First-principles data

A neutral Sr vacancy in Sr2Rh4PdSb3 in P-4m2 (30-atom cell, from the pure elements) was studied in DFT-PBEsol, where its defect formation energy equals 3.58 eV. A neutral V_Hf center (next to 6 Se) in ordered HfSe1.5Te0.5 in #8 (36-atom supercell, elemental reference states) was studied in rVV10, where its defect formation energy equals 5.47 eV. A neutral S-on-Te antisite (site 2 of 5) in WMo3S3Te5 in Pm (24-atom cell, from the pure elements) was studied in hybrid DFT (HSE06) (remark: doubtful: it includes the strain energy of another functional's geometry), where its defect formation energy equals -0.72 eV. A neutral O_i center in Rh3Pt in #139 (32-atom simulation cell, Pt-rich chemical potentials) was studied in hybrid DFT (HSE06) (remark: doubtful: it includes the strain energy of another functional's geometry), where its defect formation energy equals 1.12 eV. A neutral Sn-on-S antisite (site 5 of 9) in Sn4PtS9Se in P3m1 (45-atom cell, from the pure elements) was studied in rVV10, where its defect formation energy equals 1.14 eV. A neutral In_Ga center in InGaBP3 in #44 (30-atom supercell, elemental reference states) was studied in r²SCAN+SOC (remark: doubtful: it includes the strain energy of another functional's geometry), where its defect formation energy equals 0.85 eV. Within BEEF-vdW, a neutral Ga_Cu center in YCu4Ga8 in #12 (26-atom supercell, elemental reference states) (remark: doubtful: it includes the strain energy of another functional's geometry) is found to have a defect formation energy of 1.20 eV. A neutral Sr vacancy in Sr3MgO in Pm-3m (40-atom cell, from the pure elements) was studied in SevenNet-0 (machine-learned potential), where its defect formation energy equals 0.91 eV.